DFT results

compound, space group, case, functional, remark, result
chromium titanium niobium nitride Cr2TiNbN4, "P2/m, #10", UUD spin structure, BEEF-vdW, -, density of states within about 0.4 eV of the Fermi level 0.459 states/eV per atom; spin polarisation near the Fermi level -7.85 %; largest spin moment on one atom 2.132 μB; energy relative to the parallel start 42.90 meV per Cr atom
iridium diselenide (IrSe2), "Pa-3, #205", -, HSE12+SOC, -, density of states within about 0.4 eV of the Fermi level 0.602 states/eV per atom
La-Mg-Sc-Ga compound La3Mg5ScGa6, "F222, #22", in the La3Y5ScGa6 lattice, DFT (PBEsol), -, density of states within about 0.4 eV of the Fermi level 0.635 states/eV per atom
Np-Ni compound NpNi2, "R-3m, #166", "ε = +1.5% along [0001], all other strain components zero", DFT (PBEsol), -, density of states within about 0.4 eV of the Fermi level 1.965 states/eV per atom
ZrMoSe2Te2, "P-3m1, #164", in the HfZrSe2Te2 lattice, r2SCAN+rVV10, -, density of states within about 0.4 eV of the Fermi level 0.639 states/eV per atom
Ta2Pt3S4Se6, "P3m1, #156", -, r2SCAN+D3(BJ), -, density of states within about 0.4 eV of the Fermi level 0.303 states/eV per atom
Mo4Al2CN, "P-31m, #162", -, DFT (PBEsol), -, density of states within about 0.4 eV of the Fermi level 0.701 states/eV per atom
HfMo2Si3C6, "P3m1, #156", -, M06-SX, -, density of states within about 0.4 eV of the Fermi level 0.193 states/eV per atom
nickel copper antimonide Ni5CuSb2, "R-3m, #166", "R-3m ordered phase, 50% dissimilar pairs", optPBE-vdW, -, density of states within about 0.4 eV of the Fermi level 0.843 states/eV per atom
WMoRuCo5, C2, -, HSE06 hybrid DFT, -, density of states within about 0.4 eV of the Fermi level 0.482 states/eV per atom
Ca-Co-Ni compound Ca2CoNi3, "C2/m, #12", -, HSE12, -, density of states within about 0.4 eV of the Fermi level 0.232 states/eV per atom; spin polarisation near the Fermi level -1.53 %; largest spin moment on one atom 1.875 μB
strontium zirconium bismuth oxide Sr2ZrBiO6, "P21/c, #14", under uniaxial strain of -0.75% in the [010] direction, DFT (PBEsol), -, "density of states within about 0.4 eV of the Fermi level 0.207 states/eV per atom; energy relative to the unstrained cell 0.466 meV/atom; uniaxial stress, positive in tension -1.231 GPa"
ordered Mg0.5Cd0.5Te, "P-3m1, #164", -, r2SCAN+SOC, -, density of states within about 0.4 eV of the Fermi level 0.115 states/eV per atom
Pt2PdSe6, P-31c, -, TPSS, -, density of states within about 0.4 eV of the Fermi level 0.335 states/eV per atom
Y4Au4SiGe3, Cm, "+2.4% biaxial strain in the (010) plane, other dimensions held", r2SCAN meta-GGA, -, "density of states within about 0.4 eV of the Fermi level 0.386 states/eV per atom; energy relative to the unstrained cell 15.14 meV/atom; mean in-plane stress, positive in tension 4.616 GPa"
Mn-Fe-Pt-Co compound MnFePtCo, "Imm2, #44", -, r2SCAN meta-GGA, -, density of states within about 0.4 eV of the Fermi level 0.890 states/eV per atom; largest spin moment on one atom 3.431 μB
TiNb3S4Se4, "P3m1, #156", at 1.5 gigapascals, rVV10, -, density of states within about 0.4 eV of the Fermi level 0.589 states/eV per atom; spin polarisation near the Fermi level -4.85 %; largest spin moment on one atom 0.300 μB
hafnium ruthenium germanide HfRuGe, "Pnma, #62", (100) plane strained biaxially by -0.5%, DFT (PBEsol), -, "density of states within about 0.4 eV of the Fermi level 0.468 states/eV per atom; energy relative to the unstrained cell 1.033 meV/atom; mean in-plane stress, positive in tension -1.871 GPa"
Ti2CoNiGe2, Pmc21, -, HSE06 hybrid DFT, -, density of states within about 0.4 eV of the Fermi level 0.435 states/eV per atom
ordered Ge4BiAs0.5P1.5, "Pm, #6", in the Sn8Bi2AsP3 lattice, HSEsol+SOC, -, density of states within about 0.4 eV of the Fermi level 0.272 states/eV per atom
silver gallium telluride (AgGaTe2), "Amm2, #38", under uniaxial strain of -0.8% in the [010] direction, DFT (PBEsol), -, "density of states within about 0.4 eV of the Fermi level 0.264 states/eV per atom; energy relative to the unstrained cell 0.187 meV/atom; uniaxial stress, positive in tension -0.266 GPa"
Rh-Ni-Ru-Al compound Rh3Ni3Ru2Al8, "P4/mmm, #123", "P4/mmm ordered phase, 67% dissimilar pairs", r2SCAN meta-GGA, -, density of states within about 0.4 eV of the Fermi level 0.360 states/eV per atom; energy relative to the P4/mmm order with 50% unlike pairs 12.41 meV/atom
SrCaIrAuIn4, P1, +1% biaxial strain in the (001) plane, HSE06 hybrid DFT, -, density of states within about 0.4 eV of the Fermi level 0.387 states/eV per atom
Co-Pt-Al compound CoPt3Al12, "P4/mmm, #123", -, DFT (PBEsol), -, density of states within about 0.4 eV of the Fermi level 0.405 states/eV per atom
ordered Cd2SnS0.5Te2.5, "P3m1, #156", in the Pb4Sn2STe5 lattice, TASK, -, density of states within about 0.4 eV of the Fermi level 0.112 states/eV per atom
Hg6S2SeTe3, "C2/m, #12", in the Pb6S2SeTe3 lattice, revTPSS, -, density of states within about 0.4 eV of the Fermi level 0.539 states/eV per atom
Nb-Al-W compound Nb2AlW12, "I4/m, #87", "+3% shear, axes [110] and [001]", DFT (PBEsol), -, density of states within about 0.4 eV of the Fermi level 0.561 states/eV per atom; energy relative to the unstrained cell 5.441 meV/atom; shear stress 3.676 GPa
NbZr2Ru4Ge2Si2, "Immm, #71", -, optB88-vdW, -, density of states within about 0.4 eV of the Fermi level 0.573 states/eV per atom
G-phase MnAl12, -, (001) plane strained biaxially by +1.5%, LAK, -, density of states within about 0.4 eV of the Fermi level 0.271 states/eV per atom
hafnium tantalum zirconium sulfide Hf2TaZrS8, "P3m1, #156", -, r2SCAN+rVV10, -, density of states within about 0.4 eV of the Fermi level 0.235 states/eV per atom; shear modulus (Hill average) 27.86 GPa; Young's modulus (Hill average) 67.90 GPa; elastic constant C11 151.6 GPa; elastic constant C12 32.13 GPa; elastic constant C13 8.82 GPa
lanthanum platinum oxide La3Pt2O7, "I4/mmm, #139", in the La3Ni2O7 lattice, HSE06 hybrid DFT, -, density of states within about 0.4 eV of the Fermi level 0.119 states/eV per atom
strontium manganese iron oxide Sr3MnFeO7, "Cmcm, #63", -, r2SCAN meta-GGA, not the ground state, density of states within about 0.4 eV of the Fermi level 0.089 states/eV per atom; spin polarisation near the Fermi level 86.34 %; largest spin moment on one atom 3.187 μB; energy relative to the I4mm order 2.059 meV/atom